DFT results

Within HSE, the (0001) surface of Na3Bi (P-3c1) (14.4 Å film) is found to have a valence band maximum below the vacuum level of 3.0 eV.

The (110) surface plane of PtSr2H6 (Cmce) (thickness t = 10.3 Å) was studied in GGA-PBEsol, where its valence band maximum below the vacuum level equals 3.7 eV.

The (100) surface plane of VBaAs2O8 (C2/m) (thickness t = 8.2 Å) was studied in r²SCAN, where its valence band maximum below the vacuum level equals 6.8 eV.

The (100) surface plane of Pb4Se3Te (Imm2) (thickness t = 9.3 Å) was studied in DFT-LDA, where its valence band maximum below the vacuum level equals 4.7 eV.

The (100) surface plane of Ge9C (Imm2) (thickness t = 3.8 Å) was studied in GGA-PBEsol, where its valence band maximum below the vacuum level equals 5.0 eV.

Within HSE, the (11-20) surface of RbNbCl6 (R-3m) (14.4 Å film) is found to have a valence band maximum below the vacuum level of 8.3 eV.

The (100) surface plane of AlCu2BSe4 (I-4) (thickness t = 10.8 Å) was studied in HSE, where its valence band maximum below the vacuum level equals 6.2 eV.

Within revTPSS, the (10-10) surface of SiO2 (R32) (4.6 Å film) is found to have a valence band maximum below the vacuum level of 7.2 eV. Experiment gives SiO2 (amorphous) an ionisation energy of 9.4 eV.

Sb_{Ca} in a sheet of CaFAt (1 of 8 replaced) was studied in GAM (remark: doubtful), where its valence band maximum below the vacuum level equals 4.5 eV.

The (110) surface plane of Au2Cs3Br (P4/mmm) (thickness t = 5.9 Å) was studied in vdW-DF2, where its valence band maximum below the vacuum level equals 4.5 eV.

The (101) surface plane of α-cristobalite germania (P41212) (thickness t = 8.2 Å) was studied in GGA-PBEsol, where its valence band maximum below the vacuum level equals 8.5 eV.

The (10-11) surface plane of CrMgO3 (R-3) (thickness t = 8.2 Å) was studied in HSEsol, where its valence band maximum below the vacuum level equals 5.3 eV.

Within r2SCAN+D4, the (11-20) surface plane of AuBa2N (R3m) (thickness t = 4.0 Å) is found to have a valence band maximum below the vacuum level of 2.7 eV.

The (100) surface plane of BiRaO2I (Cmcm) (thickness t = 6.2 Å) was studied in HSE, where its valence band maximum below the vacuum level equals 7.0 eV.

Within optB88-vdW, the (110) surface plane of Hg2SeTe (Pmn21) (thickness t = 4.0 Å) is found to have a valence band maximum below the vacuum level of 5.2 eV.

The (100) surface plane of rubidium iodate (Pmn21) (thickness t = 12.6 Å) was studied in HISS+SOC, where its valence band maximum below the vacuum level equals 7.2 eV.